Crystal  System  Functional  Remark  Result
C2H5SH adsorbed on the clean MgO(100) surface  undissociated, 0.71 molecules/nm²  r2SCAN+rVV10  -  shortest S-Mg bond length between adsorbate and surface 2.89 Å; minimum H-bond length, adsorbate S-H···O (H···acceptor distance) 1.93 Å; largest change in S–H bond distance upon adsorption 0.030 Å
elementary step HCOOH* + iPr-amd* → HCOO* + HiPr-amd* over Cu(111)  HiPr-amd: N,N'-diisopropylacetamidine, iPr-amd: N,N'-diisopropylacetamidinate  rev-vdW-DF2  this method missed its lab check  E$_{a}$ relative to separately adsorbed reactants 0.11 eV
free-standing Hf$_{0.5}$Zr$_{0.5}$O$_{2}$ slab (parent phase: tetragonal P42/nmc, orientation: (001), cation layers: 6)  1 HCl adsorbed on each side of the slab per 26 Å² cell, Hf and Zr on alternating planes, indexed to a 3.6 × 3.6 × 5.2 Å bulk cell  r2SCAN+rVV10  not checked against measurements; the film left that phase as it relaxed, and what it became depends on the search  ⟨M–O⟩ bond length of 4-coordinated surface O atoms 2.20 Å; average net atomic charge (Bader) of surface oxygen with 4 cation neighbors -1.36 e; average metal–OH bond length of surface μ_2-OH 2.13 Å; average Bader charge of surface OH bonded to 2 cations -0.67 e
reaction Mo((CH3)3CN)2(N(CH3)2)2* → Mo(CH3C(CH2)(CH3)N)((CH3)3CN)(N(CH3)2)2* + H* on Mo(110) precovered with 1.1 (CH3)3CN per nm²  1.75 nm² surface supercell  harmonic transition-state theory on RPBE//rev-vdW-DF2  may be too fast, as any rise to the separated fragments isn't counted  log10 of the reactive sticking coefficient at 300 °C, neglecting site blocking by the layer -23.9